Simulation summary

incoming H atom adsorbed on Ru(0001) with 5.9 CH$_3$ per nm² already on the surface, lateral cell area: 1.02 nm² / rev-vdW-DF2 (remark: this method missed its lab check on clean surfaces) / E$_f$ [reference species: H$_2$(g)]: -0.55 eV / coverage-induced change in adsorption energy from the clean surface (positive if weaker): 0.07 eV
H solute at the Σ3 (111)[1$\bar{1}$0] STGB in fcc Cu, solute concentration at the boundary of 1 atom/0.66 nm² / PBEsol (remark: the same calculation in r2SCAN missed its lab check) / E$_{seg}$ at the most stable segregation site, relative to an interstitial site in bulk Cu (negative if bound): -0.01 eV
Si(100)-(2×1), with one OH and one H on each dimer, and every OH on the same side of the row, O atom (in O3Ru; bonded to Ru, and to 2 Si of the surface; one of 2 alike) of reacted RuO4 (split into O2Ru (on Si) and 2 × O (on Si)), coverage 0.85 per nm² / r2SCAN on r2SCAN+rVV10 geometries (remark: other products may be lower) / Bader charge on O in the ground state: -1.60 e / Bader charge on O in the core-hole state, including the charge of the hole: -0.98 e / gain in QTAIM electron population of the adsorbate due to the core hole (exaggerates the charge transfer): 0.39
interstitial O in amorphous In-Zn oxide (In:Zn = 5:1), at a site where it rests at charge 0 as a peroxide ion, with O bonded to In at 2.11 Å, In at 2.27 Å, and O bonded to Zn at 2.15 Å, In at 2.23 Å, In at 2.23 Å / HSE06 (relaxed in HSE06) (remark: a learned potential made the glass; not checked against measurements, and a related check on crystals missed; the RPA puts such levels lower in energy; one site in one model) / (2-/0) charge transition level below the CBM: 0.33 eV
hydroxylated ($\bar{1}$11) surface of monoclinic ZrO$_2$ with 4.5 bridging OH groups per nm², C atom (in C9H17N2O3Zr; bonded to H, 2 C and Zr; C-C 1.39 to 1.41 Å, C-Zr 2.55 Å) of the adsorbed product of the step O-Zr(C5H5)(NMe2)2* + O3 → O-Zr(NMe2)2(C5H5O3)* (earlier: ZrCp(NMe2)3 binds at O-H and loses NMe2 as HNMe2), surface coverage 0.75 nm⁻² / r2SCAN+rVV10 (remark: the product may have lower forms) / length of the C–H bond: 1.09 angstrom / perpendicular height above the outermost heavy atom of the adsorbate-free substrate: 3.6 angstrom
HF-facilitated reaction of water with SiH$_3$-F that breaks the Si–F bond in aqueous solution, 3 additional explicit water molecules, 1 M etchant, associative mechanism / PBE0-D3(BJ)/SMD//B3LYP-D4 (remark: this method missed its lab check) / Gibbs free energy of activation ΔG‡ at 25 °C for the greatest climb from the reactants or any previously reached minimum: 59.4 kJ mol⁻¹ / lg(k/s⁻¹) per bond from Eyring theory at 25 °C and c(etchant) = 1 mol/L: 2.4
Σ59 (3 3 10)[1-10] symmetric tilt grain boundary in bcc W / r2SCAN / minimum W-W distance: 2.51 angstrom
amorphous HfO$_2$ with 6.7 OH per 100 Å² of surface, (cyclopentadienyl)tris(dimethylamido)hafnium adsorbed on a full inhibitor layer of hexanethiol (bound by HexSH + OH* → C6H13S* + H2O; 4.2 per nm²), slab cell with a surface area of 1.19 nm² / transition-state theory on HSE06-D3(BJ)//r2SCAN+rVV10 (remark: not checked against measurements; one patch of a glass that a learned potential made; with estimated vibrations) / log10 of the molecular desorption rate constant in s⁻¹ at 150 °C: 11.9
gas-phase dissociative electron attachment e⁻ + SiMeI2 → SiI2⁻ + CH3 / ωB97M-V//ωB97X-D3(BJ) (remark: not checked against measurements) / 0 K thermochemical threshold energy: 0.33 eV
inward diffusion of N at the ferromagnetic Co(0001) surface, 2.1 N atoms/nm², from the lowest-energy site within 2.15 Å below the surface to the lowest-energy site at a depth of 2.15–4.3 Å / RPBE + harmonic transition-state theory on rescaled rev-vdW-DF2 geometries and vibrations / log₁₀ rate constant (s⁻¹) at 200 °C: -1.5 / log₁₀ rate constant (s⁻¹) at 300 °C: 1.0 / log₁₀ rate constant (s⁻¹) at 400 °C: 2.8
oxygen vacancy near the a-HfO$_2$/a-InGaZnO$_4$ interface, 1.1 Å into the amorphous HfO2 from interface 1, total charge +1, reaction: H in the O vacancy → the vacancy + H on a nearby anion / r2SCAN + harmonic transition-state theory (remark: one path at one site in one model; may include a change elsewhere in the stack; only H's modes are counted; no tunnelling; not checked against measurements) / forward-rate isotope ratio, H over D, at T = 125 °C: 1.6 / forward-rate isotope ratio, H over D, at T = 400 °C: 1.5
amorphous SiO$_2$ on the (010) surface of β-Ga$_2$O$_3$, O atom (bonded to 3 Ga at 1.84 to 1.93 Å; 5.5 Å into the β-Ga2O3 from the interface) in a stack / PBEsol ΔSCF on HSE06 geometries (remark: atoms' shifts narrowly missed their lab check; one small model of the interface) / O 1s binding energy shift with respect to the average peak position within the β-Ga$_2$O$_3$: -0.22 eV / initial-state part of the O 1s shift (relative to the mean line inside the β-Ga2O3): -0.22 eV / final-state (screening) part of the O 1s shift (relative to the mean line inside the β-Ga2O3): 0.00 eV